Computed values

Nd$_5$As$_2$Te (I4/mcm) | DFT-PBE | ρ: 7.36 g/cm3 | decomposition energy (negative if stable): 64 meV/atom | density of states at the Fermi level: 1.09 per eV per atom
UMgGa (P$\bar{6}$2m) | DFT-r2SCAN | ρ: 7.97 g/cm3 | decomposition energy (negative if stable): 46 meV/atom | cohesion energy: 3.49 eV atom⁻¹ | density of states at the Fermi level: 0.12 per eV per atom